We ran DFT-r2SCAN on the (11-21) surface of BaCu4S4 (P-3m1) and found that its workfunction is 3.29 eV.
When Ce2Pd2Pb (P4/mbm, #127) is calculated with DFT-r2SCAN, the formation energy from the elements is -0.84 eV atom⁻¹.
When N_i in Ti4Ge3Si (P2_1/m, #11) is calculated with DFT-r2SCAN, the binding energy of a single interstitial N atom is -0.26 eV, the lattice volume expansion due to a single nitrogen interstitial is 7.4 Å3 and the ΔM_tot of the cell on adding one N atom is 0.00 μB.
We ran DFT-r2SCAN on Sc2W3Ge4 (Pnma, #62) and found that its atomic volume is 16.4 Å3/atom.
When the (331) surface of Hg3BeTe4 (P-43m) is calculated with DFT-r2SCAN, the surface energy σ is 0.26 J m-2.
When spinel ZnGa2O4 is calculated with G0W0@r²SCAN, before the exciton, the calculated QP gap E_g (G₀W₀, no e–h interaction) is 4.96 eV.
When AgTaO3 (R-3c, #167) is calculated with DFT-HSE06, the calculated direct band gap is 3.51 eV.
When K2AsP2 (Fddd, #70) is calculated with r²SCAN, over all directions, the m_e* is 1.19 m0.
We ran DFT-r2SCAN on the (001) surface of Ta4N5 (I4/m) (remark: on (001), with the saddle 0.69 eV below the gas) and found that its E_a(H2O(g) dissociative adsorption, r2SCAN) is 0.00 eV.
We ran DFT-HSE06 on SnV4O12 (C2, #5) and found that its calculated band gap is 4.37 eV.
We ran DFT-r2SCAN on the (110) surface of Nb2Pt3 (Immm) and found that its O adsorption energy (r2SCAN) is -2.38 eV, its OH adsorption energy (r2SCAN) is -2.01 eV and its difference in adsorption energy (O minus OH) at the r2SCAN level is -0.37 eV.
When TlGe3SbTe5 (R3m, #160) is calculated with r²SCAN+rVV10, the ρ is 6.67 g/cm^3, the energy relative to competing phases is 26 meV atom⁻¹ and the energy of cohesion is 3.08 eV atom⁻¹.
When Cu2CdGeTe2S2 (C2, #5) is calculated with HSE06 with spin-orbit coupling where it matters, at 300 K, the m*_DOS,h (HSE06) is 0.45 m0.
We ran DFT-r2SCAN on the NbNi15Si24 (0001) surface (P3m1, #156) (no spin) and found that its surface energy σ is 1.50 J m-2.
When Ba4HfTi3O12 (I4mm) is calculated with DFT-r2SCAN, the ion-clamped dielectric constant (r²SCAN) is 5.25.
We ran DFT-r2SCAN on MgAgHg (I4mm) and found that its rigidity modulus is 22 GPa and its Young's modulus E is 61 GPa.